Simulation summary

r2SCAN, against HSE06's band edges predicts that H in an interstitial position (H_i) in wurtzstannite Cu2HgGeS4 has a ΔE_form(H_i, q = +1) at the VBM of 0.78 eV.
r2SCAN gives the ErIrP(112) surface [I41md] a surface formation energy of 1.36 J/m2.
r2SCAN+rVV10 gives the Y5SnTe5(010) surface [C2/m] a surface formation energy of 0.58 J/m2.
r2SCAN gives Os3Ir [Fm-3m] a largest atom-resolved magnetic moment of 0.66 μB, a volume magnetization μ0M of 0.11 T, a spin polarization ratio at the Fermi energy (absolute value) of 53 % and an energy by which FM order is favored over the best competing order of 20 meV per magnetic atom.
r2SCAN gives A15 Mo3Sn a V/N of 16.5 Å³/atom.
r2SCAN+D4 gives Ta2PtSe7 [C2/m] a density ρ of 8.12 g/cm³, an energy above the convex hull of competing phases of 5 meV atom⁻¹ and a density of states at the Fermi level of 0.10 per eV per atom.
r2SCAN predicts that rhombohedral lead zirconate [R3m] has a net magnetic moment μ of 0.00 μB/atom.
In the lab, PbS (Fm-3m) shows a band gap of 0.41 eV (bulk) and a smallest direct gap of 0.41 eV (rocksalt, 300 K). QSGW with the vertex gives rocksalt lead sulfide a quasiparticle band gap from QSGW including vertex corrections of 0.78 eV and a smallest direct gap in vertex-corrected quasiparticle self-consistent GW of 0.78 eV.
r2SCAN predicts that Cs12Pb11GeBr24Cl12 [P1] has a net magnetic moment μ of 0.00 μB/atom.
r2SCAN+rVV10 predicts that the Bi2Mg4O9(10-14) surface [P-3c1] has a surface formation energy of 1.57 J/m2.
r2SCAN gives the Ti2TaTl(001) surface [P4/mmm] a surface formation energy of 1.42 J/m2.
HSE06+D3 gives a neutral missing Se atom (V_Se) in InSb3Se6 [P21/m] a vacancy-induced change in total magnetic moment of 0.00 μB.
r2SCAN predicts that Ni47PdCu16 [I4/mmm] has a theoretical electronic band gap of 0.00 eV.
r2SCAN+rVV10 predicts that Y4GeS3 [R-3m] has a net magnetic moment μ of 0.00 μB/atom.
HSE06 predicts that AgAlSnS4 [I-4] has a theoretical smallest direct gap of 2.86 eV and a theoretical energy gap including spin-orbit interaction of 2.74 eV.
HSE06 predicts that CaNbO4 [P21/c] has a V/N of 13.7 Å³/atom.
r2SCAN predicts that Ga2Hf5N3 [R-3m] has a theoretical electronic band gap of 0.00 eV.
PBEsol predicts that filled skutterudite CeRu4Sb12 has a heat of formation of -0.34 eV/atom.
r2SCAN gives Nb15IrC8 [Cm] a density ρ of 8.36 g/cm³, an energy above the convex hull of competing phases of 97 meV atom⁻¹, a cohesive energy of 7.38 eV/atom and a density of states at the Fermi level of 0.41 per eV per atom.
HSEsol predicts that LuAg8Mg16Ga7Te32 [I-42m] has a theoretical electronic band gap of 2.15 eV.
HSE06, as a correction to r2SCAN+rVV10 predicts that the Te2SeO7(010) surface [Pmn21] has a HSE06 ionization potential of 8.96 eV and an EA (HSE06) of 4.36 eV.
r2SCAN predicts that Nb15CoB16 [Cmm2] has a G of 196 GPa and a modulus of elasticity in tension of 471 GPa.
r2SCAN+U predicts that Li2NiSn3O8 [R-3m] has a largest atom-resolved magnetic moment of 1.70 μB, a volume magnetization μ0M of 0.00 T and an energy by which FM order is favored over the best competing order of -5 meV per magnetic atom.
r2SCAN+U+rVV10 predicts that W17O47 [P2/m] (remark: the magnetic order is undecided) has a largest atom-resolved magnetic moment of 0.61 μB, a volume magnetization μ0M of 0.06 T, a spin polarization ratio at the Fermi energy (absolute value) of 6 % and an energy by which FM order is favored over the best competing order of 2 meV per magnetic atom.
vdW-DF-cx gives Pb2Bi2Se5 [P-3m1] an elongation of the Wulff shape of 1, a Wulff shape flatness of 2.64, an area fraction of the dominant facet family in the Wulff shape of 55 %, a Wulff-shape surface energy Σγ_hkl A_hkl/ΣA_hkl of 0.30 J/m2, a formation energy ΔEf for a 5 nm crystallite of -0.366 eV/atom and an equilibrium morphology sphericity of 0.74.
PBEsol gives Ta2Al4C5 [R-3m] a net magnetic moment μ of 0.00 μB/atom.
DD-r2SCANH with spin-orbit coupling predicts that CaGaO2Cl [C2/m] has a theoretical electronic band gap of 7.23 eV.
r2SCAN predicts that ZrAgZn [P63/mmc] has a heat of formation of -0.19 eV/atom.
When BaO2 (I4/mmm) is measured, the bulk modulus is 105 GPa. r2SCAN+rVV10 gives tetragonal BaO2 [I4/mmm] a B0 of 82 GPa.
r2SCAN predicts that ScCoAl5 [P4/mmm] has a B0 of 109 GPa.
r2SCAN+U gives trirutile iron tellurate a density ρ of 5.72 g/cm³ and an energy above the convex hull of competing phases of -97 meV atom⁻¹.
r2SCAN predicts that Sr8CaAg6 [R-3] has a density ρ of 4.36 g/cm³, a cohesive energy of 2.49 eV/atom and a density of states at the Fermi level of 0.646 per eV per atom.